Calculated properties

TM gives Hf5Pb (Cmmm) (on the lattice of Nb5Pb) a D(E) averaged from about 0.2 eV below to about 0.2 eV above EF of 1.235 states/eV per atom.
OFR2 gives ZrPdCuTl (F-43m) (on the lattice of ZrPdAuTl) a D(E) averaged from about 0.2 eV below to about 0.2 eV above EF of 0.421 states/eV per atom and a mean magnitude of the group velocity on the Fermi surface of 4.952 10⁵ m/s.
LAK gives W3Mo3Pt2 (P-4m2, no. 115) (+2.4% (001) biaxial strain) a D(E) averaged from about 0.2 eV below to about 0.2 eV above EF of 0.766 states/eV per atom.
PBEsol gives TiPt3SiGe (P-6m2, no. 187) a D(E) averaged from about 0.2 eV below to about 0.2 eV above EF of 0.603 states/eV per atom, a spin polarization near the Fermi level of 10.24 % and a highest spin moment of any atom of 0.308 μB.
HSE06 gives Pd2C (I4/mcm, no. 140) (in the unit cell of Pd2B) a D(E) averaged from about 0.2 eV below to about 0.2 eV above EF of 0.228 states/eV per atom.
r²SCAN+rVV10 predicts that ZrWSnS6 (P3m1, no. 156) has a D(E) averaged from about 0.2 eV below to about 0.2 eV above EF of 0.211 states/eV per atom.
LDA predicts that Cu3Al (P6_3/mmc, no. 194) has a D(E) averaged from about 0.2 eV below to about 0.2 eV above EF of 0.315 states/eV per atom.
LDA predicts that SnS (stannous sulfide) (I4/mmm, no. 139) has a D(E) averaged from about 0.2 eV below to about 0.2 eV above EF of 0.082 states/eV per atom.